DFT results

HSE run on substitutional N on the Si site with added H near the HfO2/Si(001) interface, 8.2 Å into the Si from interface 2, the lower (001) face of Si against HfO2 (remark: one site in one model; shallow levels aren't counted; the passivant doesn't stay bonded at the defect) finished: stable charge across the gap of Si = 0.00 e
harmonic transition-state theory on rev-vdW-DF2 run on reaction Rh(CH2CHCH2)(CO)2* → Rh(CH2CCH2)(CO)2* + H* on Si-terminated MnP-type RhSi(011) (axes b < a < c) precovered with 20.2 Rh per nm², 1.58 nm² cell (remark: this method missed its lab check on clean surfaces' barriers; an adsorbed state may be short-lived; it may split as it lands; the surface itself rearranges; may be too fast, as any rise to the separated fragments isn't counted) finished: log10 of the forward rate constant in s⁻¹ (200 °C) = 5.5, log10 of the forward rate constant in s⁻¹ (300 °C) = 7.0, log10 of the forward rate constant in s⁻¹ (400 °C) = 8.0
HSE06 ΔSCF run on a-HfO2/a-SiO2 stack, O atom (bonded to 1 Si at 1.64 Å and 2 Hf at 2.30 to 2.31 Å; 3.3 Å from the defect's centre; 0.9 Å into the amorphous HfO2 from the interface) at interstitial H (charge +1; 0.9 Å into the amorphous SiO2 from the interface) in a stack (remark: atoms' shifts narrowly missed their lab check; one small model of the interface) finished: core-level O 1s binding-energy shift (relative to the same atom without the defect) = 0.25 eV
harmonic transition-state theory on rev-vdW-DF2 run on CH3OH* → CH3O* + H* on Cp-precovered Ir(211) (1.6 Cp/nm²), 1.82 nm² cell (remark: this method missed its lab check on clean surfaces' barriers) finished: log10 of the forward rate constant in s⁻¹ (200 °C) = 9.3, log10 of the forward rate constant in s⁻¹ (300 °C) = 10.0, log10 of the forward rate constant in s⁻¹ (400 °C) = 10.4, log10 of the backward rate constant in s⁻¹ (300 °C, per site at unit coverages) = 2.7
PBEsol ΔSCF on r²SCAN+rVV10 geometries run on Al2O3 (amorphous, 7.2 surface OH per nm²), surface O atom (bonded to 2 Al, and to Al of the adsorbate; 2.2 Å below the adsorbate-free surface's top heavy atom) beside the adsorbed product of the step O-H* + AlMe3 → O-AlMe2* + CH4, coverage 0.90 per nm² (remark: its lab check passed, but had no case like this; one small patch, and a learned potential made the glass; the surface is metastable, as it has a lower form; the product may have lower forms) finished: core-level O 1s binding energy (from the vacuum level of the adsorbate-free surface, calibrated to one measured line) = 536.65 eV, core-level O 1s binding-energy shift (relative to the substrate's own line) = 0.61 eV
DD-r²SCAN run on diamond-cubic Ge in #227, defect pair of substitutional indium and substitutional indium, net spin 0 μB at charge 0 and 1 μB at charge -1 (remark: the pair isn't bound at some charges; such values missed their lab check) finished: vertical emission energy if radiative (electron capture at charge 0) = 0.36 eV, vertical photoionization energy (electron release from charge -1) = 0.57 eV, vertical emission energy if radiative (hole capture at charge -1) = 0.13 eV, vertical photoionization energy (hole release from charge 0) = 0.35 eV
r²SCAN run on hexagonal vanadium silicide VSi2 in #180, C40 structure, in shear on (11-21) along [-12-1-3], other stresses relaxed finished: distance between the V-Si neighbours that the load stretches most (at 0% shear strain) = 2.600 Å, distance between the V-Si neighbours that the load stretches most (at 1.4% shear strain) = 2.615 Å, distance between the V-Si neighbours that the load stretches most (at 3.5% shear strain) = 2.640 Å, distance between the V-Si neighbours that the load stretches most (at 7% shear strain) = 2.688 Å, distance between the V-Si neighbours that the load stretches most (at 10.5% shear strain) = 2.743 Å, distance between the V-Si neighbours that the load stretches most (at 14% shear strain) = 2.809 Å
ωB97M-V with measured sublimation enthalpies run on reaction Cu(hfac)(vtms)(g) + 1/2 CH3CH(CH3)OH(g) → Cu(s) + Hhfac(g) + vtms(g) + 1/2 CH3C(CH3)O(g), Hhfac: hexafluoroacetylacetone (enol), hfac: hexafluoroacetylacetonate, vtms: vinyltrimethylsilane, SiC5H12 (remark: this method missed its lab check) finished: reaction enthalpy at 298 K = 0.29 eV
r²SCAN+rVV10 run on Ca-doped tetragonal (P42/nmc) Hf0.5Zr0.5O2 with Ca on 6.25% of cation sites and compensating vacancies on 3.12% of O sites, clamped to the polar phase's (001) plane at 0% biaxial strain, in its own lowest orientation, one quasi-random Hf15Zr15Ca2O62 cell (remark: the tetragonal cell is distorted, and is tetragonal only on average) finished: mean Bader charge of Hf = 2.73 e
HSE06 on r²SCAN geometries run on amorphous In2O3, O atom (bonded to 4 In; 3.04 Å from the defect) at an O vacancy holding one H (charge +1; as H on metal; the missing O was bonded to 4 In; nearest metals In at 1.9 Å, In at 2.2 Å, In at 2.2 Å, In at 2.7 Å and In at 3.4 Å) (remark: such values missed their lab check; a learned potential made the glass) finished: quadrupole coupling C_Q of ¹⁷O = -2.16 MHz
harmonic transition-state theory on optB88-vdW//rev-vdW-DF2 run on reaction chd* → cyclo[CH2CHCHCHCHCH]* + H* on Ru(0001) precovered with 1.3 dmpd per nm², 1.59 nm² cell, chd: 1,3-cyclohexadiene, dmpd: 2,4-dimethylpentadienyl (remark: the same calculation in rev-vdW-DF2 missed its lab check on clean surfaces' barriers; any barrier to entering the layer is left out; may be too fast, as any rise to the separated fragments isn't counted) finished: log10 of the reaction probability per collision from the gas (300 °C, if the layer doesn't block it) = 0.0
r²SCAN-D4/SMD//B3LYP-D4 run on aqueous oxidation of the Si-Sb bond of SiH2(OH)-SbH2 (a cluster model of antimony-doped silicon) by H2O2 with NH3, 3 further explicit waters, etchant at 1 mol/L, its parts already together, multistep oxidation (remark: this method missed its lab check) finished: Gibbs energy barrier at 25 °C (largest rise from the reactants or any minimum reached first) = 42.1 kJ/mol, log10 of the Eyring rate per bond in s⁻¹ (25 °C, 1 mol/L of preassociated etchant) = 5.4